PBE0-D4//rev-vdW-DF2 run on solid Pt(C9H5F5NO)2 (C9H5F5NO has SMILES [O-]C(=Cc1ccccn1)C(F)(F)C(F)(F)F), molecular crystal, space group P21/c, 2 formula units per primitive cell, hypothetical packing copied from the Pd analogue (remark: the same calculation in rev-vdW-DF2 missed its lab check on differences between like compounds) finished: enthalpy of sublimation at 298 K = 144.9 kJ/mol